Computed values

HSE06 on r2SCAN geometries run on low-density amorphous structure of InGaZnO4 at 5.53 grams per cubic centimetre, O atom (bonded to 1 In and 2 Ga at 1.81 to 2.15 Å), defect-free, melt-quenched sample 7 (remark: such values missed their lab check; a learned potential made the glass) finished: C_Q(¹⁷O) = 5.66 MHz